Computed values

Calculations on the (0001) face of RuRh (space group P-3m1) (d_slab = 17.1 Å) with hybrid DFT (HSE06) yield a N(E) within ~0.2 eV of EF of 0.833 states/eV per atom.